{"compound": "Fe-for-Ga substitution at the (21-30) 180° domain wall of wurtzite-structure GaN", "system": "kinked IDB*, kink spacing 2½ cells, migrating by kink motion, charge state 0, one defect per 87 Å² of wall", "method": "r²SCAN+rVV10", "shortest bond of Fe (at its best place at the wall) [Å]": 1.93, "Bader charge of Fe (at its best place at the wall) [e]": 1.53, "magnetic moment of Fe (at its best place at the wall) [μB]": 3.89, "shortest bond of Fe (in its preferred domain) [Å]": 1.96, "Bader charge of Fe (in its preferred domain) [e]": 1.54, "magnetic moment of Fe (in its preferred domain) [μB]": 3.90}